reaction Ir(CH3C(O)CHC(CH2)O)* → Ir* + CH3C(O)CHC(CH2)O* on Si-terminated IrSi(011) (axes b < a < c) by rev-vdW-DF2 (remark: the surface itself rearranges; the barrier may be too low, as DFT didn't follow the whole path; DFT didn't follow the whole path) → Ir-C separation at the saddle point for the dissociating bond 3.05 Å, magnitude of the imaginary frequency at the transition state in the rigid-slab approximation 126 1/cm, q_Bader(ads) at the TS -2.35 e, zero-point energy correction to the forward activation energy -0.01 eV
reaction Ir(EtCp)(cod)* → Ir(EtCp)* + cod* on Ir(211), cod: 1,5-cyclooctadiene by rev-vdW-DF2 (remark: the barrier may be far too high, as the path may not begin at the reactant's lowest pose; the saddle is mainly another motion than the bond's breaking) → Ir-C separation at the saddle point for the dissociating bond 2.23 Å, magnitude of the imaginary frequency at the transition state in the rigid-slab approximation 149 1/cm, q_Bader(ads) at the TS 0.44 e, zero-point energy correction to the forward activation energy -0.01 eV
elementary step Ir(CH2CHCH2)(CO)* → Ir(CO)* + CH2CHCH2* on IrAl(110) with mixed Al/Ir termination by rev-vdW-DF2 → Ir-C separation at the saddle point for the dissociating bond 3.19 Å, magnitude of the imaginary frequency at the transition state in the rigid-slab approximation 72 1/cm, q_Bader(ads) at the TS -1.17 e, zero-point energy correction to the forward activation energy -0.04 eV